Computed values

| Crystal | Symmetry | Case | Theory | Remark | Result |
|---|---|---|---|---|---|
| hexagonal VPdS₂ | No. 187 | neutral Vac_V, 36-atom host supercell | vdW-DF2 | - | density of states within about 0.4 eV of the Fermi level 0.584 states/eV per atom |
| tetragonal Ta₂Si | No. 140 | Zn_Ta, 1 out of 16 | HSE06 | - | density of states within about 0.4 eV of the Fermi level 0.412 states/eV per atom |
| orthorhombic YInO₃ | - | - | MACE-MPA-0 (machine-learned potential) | - | shear modulus (Hill average) 55.92 GPa; Young's modulus (Hill average) 148.9 GPa; Poisson's ratio (Hill average) 0.331; longitudinal speed of sound in a polycrystal 5.963 km/s; transverse speed of sound in a polycrystal 2.995 km/s; elastic Debye temperature 420.9 K |
| triclinic H₄Mn₂P₂SO₉ | No. 1 | middle pair | PBEsol+DMFT | not the ground state | largest lasting moment of a d shell in the paramagnet 3.938 μB; largest instantaneous moment of a d shell 4.027 μB |
| Ag3SiTe4 | Pmn21 | neutral Si vacancy, 32-atom cell | rMS-RPBEl | - | density of states within about 0.4 eV of the Fermi level 0.490 states/eV per atom |
| rhombohedral Gd₇RuI₁₂ | No. 148 | Br_I (site 2 of 2), with 4.17% bromine | PBEsol | - | lattice constant a 15.46 Å; lattice constant c 10.64 Å; mean distance from the doped site to its 3 nearest neighbours 2.935 Å; change in volume per atom -0.274 % |
| tetragonal SrCaB₄C₄ | No. 97 | - | r2SCAN | - | mean electron effective mass 0.80 m_e |
| tetragonal In₄PAs₂Sb | No. 82 | C_As (site 2 of 2), 1 out of 8 | r2SCAN+SOC | doubtful: it includes the strain energy of another functional's geometry | substitution energy 3.6 eV |
| hexagonal Ti₅Si₃N | No. 193 | neutral Oᵢ, 36-atom host supercell | LDA | - | density of states within about 0.4 eV of the Fermi level 0.521 states/eV per atom |
| monoclinic MnCO₃ | No. 13 | B_C, 1 out of 6 | HISS | not the ground state | theoretical gap between filled and empty levels 2.275 eV; net spin moment of the cell 29 μB; largest spin moment on one atom 4.510 μB |
| hexagonal Hf₅Si₃ | No. 193 | Zn_Si, 1 out of 12 | HSE06 | doubtful: it includes the strain energy of another functional's geometry | substitution energy 1.7 eV |
| tetragonal Ag₃Al₅ | No. 115 | Cd_Ag (next to 4 Ag and 8 Al), 1 out of 12 | mBEEF | doubtful: it includes the strain energy of another functional's geometry | substitution energy 0.5 eV |
| V4Rh | C2/m | (010) surface, 6.2 Å film | r2SCAN | - | mean distance to the nearest neighbour 2.455 Å; distance between the film's outermost nuclei 4.160 Å; shortest distance between two atoms 2.434 Å |
| trigonal Au₂Ag₇ | No. 162 | Ni_Au, with 25% nickel | HSE06 | - | density of states within about 0.4 eV of the Fermi level 0.261 states/eV per atom |
| orthorhombic V₂O₅ | No. 43 | - | r2SCAN | - | lattice constant a 10.14 Å; lattice constant b 19.97 Å |
| TaNi6Ga | P-6m2 | neutral Ni vacancy (site 1 of 2), 24-atom cell, from the pure elements | optB88-vdW | doubtful: it includes the strain energy of another functional's geometry | formation energy 1.4 eV |
| rhombohedral SiP | No. 160 | isolated sheet, 2-layer | PBEsol+D3(BJ) | - | ionization energy 5.1 eV |
| monoclinic VTaC₂ | No. 12 | - | PBEsol | - | lowest optical phonon at the zone centre (negative if imaginary) -77.75 cm⁻¹ |
| hexagonal TaNiSi | No. 189 | - | r2SCAN+rVV10 | - | density of states within about 0.4 eV of the Fermi level 0.632 states/eV per atom |
| orthorhombic LaZn₂GaGe | No. 67 | Al_Ge, 1 out of 6 | r2SCAN | - | substitution energy 0.4 eV |
| tetragonal Ti₃CuZn₂ | No. 123 | neutral Hᵢ, 24-atom supercell, referenced to the pure elements | HSE06 | doubtful: it includes the strain energy of another functional's geometry | formation energy -0.6 eV |
| trigonal MoVC₂ (10-10) | No. 164 | 7.4 Å slab | r2SCAN+D3(BJ)-ATM | - | density of states within about 0.2 eV of the Fermi level 0.664 states/eV per atom |
| tetragonal Mg₃SnSe₄ | No. 121 | Pb_Sn, 1 out of 5 | r2SCAN | - | lattice constant a 6.182 Å; lattice constant c 12.15 Å; mean distance from the doped site to its 4 nearest neighbours 2.939 Å; change in volume per atom 0.192 % |
| Mg2TiRh4In | P4/mmm | Sn substituting for In, 1 in 4 | r2SCAN+D3(BJ) | - | substitution energy -0.4 eV |